Computed values

- WTi2Si6 [C222]: PBEsol bulk modulus 180 GPa
- RbLiMgSe2 [I-4m2]: PBEsol bulk modulus 26 GPa
- InGaNBi [P3m1]: HSE06 bulk modulus 36 GPa
- AlTaO4 [P2/c]: r²SCAN bulk modulus 233 GPa
- Ba6MgZnSe8 [R32]: HISS+SOC bulk modulus 38 GPa
- VTlF3 [Pm-3m]: PBEsol+U bulk modulus 81 GPa
- ZnIn2SnN4 [Pmm2]: PET-OMat-S (machine-learned potential) bulk modulus 119 GPa
- Lu2In2GaN5 [R-3m]: MACE-MPA-0 (machine-learned potential) bulk modulus 165 GPa
- RbKSe [F-43m]: PET-OMat-S (machine-learned potential) bulk modulus 14 GPa
- Mn5Al3 [Im-3m]: MACE-MPA-0 (machine-learned potential) bulk modulus 108 GPa
- CsLiO [P4/nmm]: PET-OMat-S (machine-learned potential) bulk modulus 13 GPa
- YCu4Ga2 [I4/mmm]: PET-OMat-S (machine-learned potential) bulk modulus 101 GPa